W2Ni3Si Laves phase, neutral Ni vacancy, 36-atom cell, from the pure elements by MACE-MPA-0 (machine-learned potential) -> ΔEf 1.41 eV